Calculated properties

formula; space group; method; mean atomic volume [Å^3/atom]
niobium tetrabromide; No. 12; GGA-PBE; 36.8
FeMn3Y2; No. 166; r²SCAN; 19.4